Crystal	Space group	Case	Functional	Remark	Result
MgSe2	R-3m	+2.4% biaxial strain parallel to (0001)	AM05	without LO-TO splitting	highest zone-center phonon 273 cm⁻¹
VTa2B4	Immm	-	HSE06	-	density of states within about 0.2 eV of the Fermi level 0.274 states/eV per atom
Ga2Mg3O6	R3m	fixed Mg3In2O6 cell	HSE06	-	computed band gap 3.0 eV
ilmenite-type zinc metastannate	-	+1.5% biaxial strain parallel to (0001)	PBEsol	without LO-TO splitting	highest zone-center phonon 590 cm⁻¹
TiAl2ZnO6	R3	-	r2SCAN	-	volume 9 Å³ per atom
ordered Sc0.2In0.6Ga0.2N	R3m	-	PET-MAD-S 1.6+D3(BJ) (machine-learned potential)	-	formation energy -0.6 eV per atom
InB3N4	P-43m	+2% biaxial strain parallel to (111)	SevenNet-0 (machine-learned potential)	-	energy relative to the unstrained cell 9.258 meV/atom; mean in-plane stress, positive in tension 8.929 GPa
ordered HfSn0.5Si0.5O4	Cmm2	-	PBEsol	-	bulk modulus 226 GPa
SnRh2Ba	R-3m	uniaxial strain ε = -1.5% along [0001]	PBEsol	-	lowest optical phonon at the zone centre (negative if imaginary) 58.42 cm⁻¹
TlCaSbBr3Cl3	P1	-	r²SCAN+SOC	-	hole mass (harmonic mean over directions) 1.613 m_e; energy of mixing from CaTlSbCl6 and CaTlSbBr6 in the P312 structure -0.809 meV/atom
Pb3CdSSeTe2	Cm	-	PBEsol	-	bulk modulus 33 GPa
BaPdAlSi2	I4mm	-	PBEsol	-	bulk modulus 82 GPa
RbZnAuS2	Cmme	-	r2SCAN	doubtful	electron effective mass 0.59 electron masses
Rb3K3OS2	Fmm2	-	r2SCAN	-	computed band gap 2.1 eV
Ga2BN2Sb	Cm	-	r2SCAN	-	computed band gap 0.0 eV
monoclinic lithium manganese(III) oxide	C2/m	-	PBEsol+SOC	not the ground state	magnetic moment 1.0 μB per atom
GaAlLaCaSi2	C2/m	-	HSE06	-	volume 22 Å³ per atom
PbGe4S2Se3	R3m	-	HSE06	-	formation energy -0.2 eV per atom
NbSrNO2	P4mm	-	r2SCAN	-	formation energy -2.6 eV per atom
SnHgPb2Se4	R-3m	-	HSE06	-	density 7.989 g/cm³; mean distance to the nearest neighbour 2.983 Å; lattice constant a 4.273 Å; lattice constant c 41.39 Å; mean distance from the Hg site to its 6 nearest neighbours 2.907 Å
yttrium(III) sulfide (Y2S3)	P-3m1	-	PBEsol	-	lowest optical phonon at the zone centre (negative if imaginary) 91.05 cm⁻¹
ordered RbBr0.5I0.5	R-3m	-	BEEF-vdW	-	lowest optical phonon at the zone centre (negative if imaginary) 54.59 cm⁻¹
ZrNbPd2Ga2	Pm	-	SG4	-	density of states within about 0.4 eV of the Fermi level 0.585 states/eV per atom
tin sesquioxide (Sn2O3)	P2_1/c	-0.75% biaxial strain parallel to (001)	PBEsol	-	static dielectric constant 21